Computed values

Sn3S2TeSe3, nanosheet
functional: PBEsol
remark: doubtful: the cell and its end members may not have kept one structure
mixing enthalpy ΔH_mix with respect to Sn3S2Se4 and Sn3S2Te4 in the same 2D structure: 6.813 meV atom⁻¹